- Fe at the Ru(0001)/TiN(111) coincidence interface with Ti-terminated TiN, lowest-energy site, one solute atom per 1.01 nm², 16:13 surface unit cell match, twist angle 13.9°, TiN strain 0.3% and 0.3%: r²SCAN (remark: an idealized interface, with no sites tried inside the TiN) solute-to-nearest-Ti distance for the Fe solute 2.44 Å, solute-to-nearest-Ru distance for the Fe solute 2.52 Å, Bader partial charge of the Fe impurity atom 0.18 e, Hirshfeld magnetic moment of the iron solute 2.61 Bohr magnetons, Voronoi cell volume of the Fe solute 13.8 Å^3